{"formula": "amorphous InGaZnO4 surface bearing 6.9 OH groups per nm²", "case": "reaction O-[C3H9Si]* + Hf(NMe2)4 → O-Hf(NMe2)3* + [C3H9Si]NMe2 (Hf(NMe2)4 = tetrakis(dimethylamido)hafnium) at a full inhibitor layer of (dimethylamino)trimethylsilane (bound by SiMe3(NMe2) + H* → SiC3H9* + C2H7N; 3.4 per nm²), in-plane cell area 1.16 nm², pressure of the gas 10 Pa", "xc": "transition-state theory on HSE06-D3(BJ)//r2SCAN+rVV10", "remark": "not checked against measurements; from a constrained structure, not a true saddle; one patch of a glass that a learned potential made; the slab has a lower form; with estimated vibrations", "log10 of the rate constant of the reaction from the adsorbed state in s⁻¹ (250 °C)": -18.8}
{"formula": "amorphous SiO2 surface bearing 4.1 OH groups per nm²", "case": "reaction O-H* + HfCpCl3 → O-Hf(C5H5)Cl2* + HCl (HfCpCl3 = trichloro(cyclopentadienyl)hafnium) at a full inhibitor layer of acetic acid (bound by AcOH + OH* → C2H3O2* + H2O; 3.4 per nm²), in-plane cell area 1.45 nm², pressure of the gas 10 Pa", "xc": "transition-state theory on ωB97M-V//r2SCAN+rVV10", "remark": "not checked against measurements; an unconfirmed saddle; one patch of a glass that a learned potential made; the slab has a lower form; with estimated vibrations", "log10 of the rate constant of the reaction from the adsorbed state in s⁻¹ (250 °C)": -0.5}
{"formula": "clean ruthenium (0001) surface", "case": "reaction HfCp(NMe2)3 → Hf(C5H5)(NMe2)2* + NMe2* (HfCp(NMe2)3 = (cyclopentadienyl)tris(dimethylamido)hafnium) at a full inhibitor layer of butanethiol (bound by BuSH → C4H9S* + ½ H2; 5.7 per nm²), less one molecule per cell,, in-plane cell area 1.57 nm², pressure of the gas 10 Pa", "xc": "transition-state theory on rev-vdW-DF2//r2SCAN+rVV10", "remark": "not checked against measurements; from a constrained structure, not a true saddle; with estimated vibrations", "log10 of the rate constant of the reaction from the adsorbed state in s⁻¹ (250 °C)": -43.7}
{"formula": "bare Si(100), with buckled dimers (p(2×2))", "case": "reaction Ge2H6 → GeH3* + GeH3*, 1.18 nm² cell, gas at 10 Pa", "xc": "transition-state theory on optB88-vdW//r2SCAN+rVV10", "remark": "r2SCAN+rVV10 missed its lab check on sticking probabilities; a lower path may exist; with estimated vibrations", "log10 of the rate constant of the reaction from the adsorbed state in s⁻¹ (250 °C)": 7.3}